[r2SCAN+rVV10//rev-vdW-DF2] reaction Ir(MeCp)(chd)* + O* → Ir(chd)* + cyclo[C(CH3)(O)CHCHCHCH]* on Ir(111) precovered with 7.4 O per nm², 1.61 nm² cell, chd: 1,3-cyclohexadiene (remark: the same calculation in rev-vdW-DF2 missed its lab check on clean surfaces' barriers; an adsorbed state may be short-lived; the path may rise further; only an estimate, as no saddle converged): activation energy relative to the separately adsorbed reactants = 2.26 eV
[optB88-vdW//rev-vdW-DF2] AlH₃* + CuI* -> AlH₃I* + Cu* on Al/Cu-terminated θ CuAl₂ (101) (remark: the same calculation in rev-vdW-DF2 missed its lab check; further bonds break past the saddle): activation energy relative to the separately adsorbed reactants = 0.29 eV
[optB88-vdW//rev-vdW-DF2] MoF₅* + H* → MoF₄* + HF* on Mo(110) predosed to 10.7 H per nm², supercell area of 1.12 nm² (remark: the same calculation in rev-vdW-DF2 missed its lab check on clean surfaces' barriers; an adsorbed state may be short-lived; only an estimate, as no saddle converged): activation energy relative to the separately adsorbed reactants = 1.75 eV
[optB88-vdW//rev-vdW-DF2] c-C5H5(a) + O(a) → c-[CCHCHCHCH](a) + OH(a) on Rh(100) (remark: the same calculation in rev-vdW-DF2 missed its lab check): activation energy relative to the separately adsorbed reactants = 1.29 eV
[r2SCAN+rVV10//rev-vdW-DF2] the reaction WCl6* + H* → WCl5* + HCl* on W(110) (remark: the same calculation in rev-vdW-DF2 missed its lab check; only an estimate, as no saddle converged; further bonds break past the saddle): activation energy relative to the separately adsorbed reactants = 0.39 eV